When BaPdY3 (space group No. 221) is calculated with PBEsol, the lowest optical phonon at the zone centre (negative if imaginary) is 17.61 cm⁻¹. We ran PBEsol on delta-Al3Ni2 (space group No. 164) (-3% uniaxial strain along [11-20], other dimensions held) and found that its lowest optical phonon at the zone centre (negative if imaginary) is 210.1 cm⁻¹. When BaO2Sr (space group No. 51) (1 + 1 superlattice) is calculated with r2SCAN, the volume is 19 Å³/atom. When YHfSbO6 (space group P312) is calculated with PBEsol, the mean electron effective mass is 0.46 m_e. When Ca2Rh (space group No. 139) is calculated with optB88-vdW, the formation energy is -0.4 eV/atom. We ran PBEsol on AlInSb2 (space group No. 160) and found that its lowest optical phonon at the zone centre (negative if imaginary) is 28.54 cm⁻¹. When BaFGaGe (space group No. 129) is calculated with HSE03, the calculated band gap is 0.0 eV. When Al6As4GaP3 (space group No. 12) is calculated with PET-OMat-S (machine-learned potential), the formation energy is -0.2 eV/atom. When TiW (space group No. 65) is calculated with r2SCAN, the density of states within about 0.2 eV of the Fermi level is 1.314 states/eV per atom, the mean Fermi velocity is 4.154 10⁵ m/s, the Drude plasma energy (mean over directions) is 6.843 eV and the resistivity times mean free path, ρλ (mean over directions) is 5.245 10⁻¹⁶ Ω m². When Cs4RbCuO2Te (space group P4/mmm) (+3.38% shear strain between [110] and [001]) is calculated with SevenNet-0 (machine-learned potential), the lowest optical phonon at the zone centre (negative if imaginary) is 29.93 cm⁻¹. We ran WC on GaMgSrZn2 (space group No. 44) and found that its density of states within about 0.2 eV of the Fermi level is 0.533 states/eV per atom. When AlIrLiTa (space group No. 216) is calculated with r2SCAN, the volume is 14 Å³/atom. We ran PBEsol on Zn3Al (space group R-3m) (on the lattice of Au3Al) (remark: doubtful) and found that its density of states within about 0.2 eV of the Fermi level is 0.319 states/eV per atom and its mean Fermi velocity is 10.74 10⁵ m/s. We ran PBEsol+DMFT on MnGaGe (space group P4/nmm) (+2.25% shear strain between [110] and [001]) and found that its largest lasting moment of a d shell in the paramagnet is 2.416 μB and its largest instantaneous moment of a d shell is 2.904 μB. We ran r2SCAN on chalcopyrite lithium indium ditelluride (space group No. 122) and found that its volume is 33 Å³/atom. We ran PBEsol on La2InSi (space group Amm2) and found that its lowest optical phonon at the zone centre (negative if imaginary) is 80.08 cm⁻¹, its electron-phonon coupling constant λ is 0.529 and its electrons' mean free path at 300 K is 2.379 nm. We ran HSE06 on Ge4SiSn7 (space group No. 156) and found that its density of states within about 0.4 eV of the Fermi level is 0.065 states/eV per atom. When Ba2SiSe5 (space group Cm) is calculated with PBEsol, the lowest optical phonon at the zone centre (negative if imaginary) is 35.86 cm⁻¹. When AgNbO4Rb2 (space group No. 121) is calculated with HSE06, the calculated smallest direct gap is 3.643 eV, the hole mass (harmonic mean over directions) is 2.035 m_e, the elastic constant C11 is 42.66 GPa, the elastic constant C12 is 34.28 GPa, the elastic constant C13 is 31.73 GPa and the elastic constant C33 is 86.22 GPa. We ran PBEsol on CuRbS (space group No. 139) and found that its elastic constant C44 is -2.54 GPa. When wurtzite magnesium selenide (space group No. 186) (+0.75% biaxial strain in the (11-20) plane) is calculated with M06-2X, the calculated smallest direct gap is 5.757 eV. Measurements on unstrained MgSe (zinc blende, F-43m) find a band gap of 4.05 eV (300 K). When TiTaAlC (space group P-6m2) is calculated with MACE-MPA-0 (machine-learned potential), the volume is 14 Å³/atom. When AsAu2CuTe4 (space group No. 121) is calculated with r2SCAN, the mean distance to the nearest neighbour is 2.617 Å, the lattice constant a is 6.135 Å, the lattice constant c is 12.46 Å and the mean distance from the Te site to its 4 nearest neighbours is 2.672 Å. When MoW4 (space group No. 69) (+2.4% uniaxial strain along [010]) is calculated with EAM (force field), the volume is 16 Å³/atom.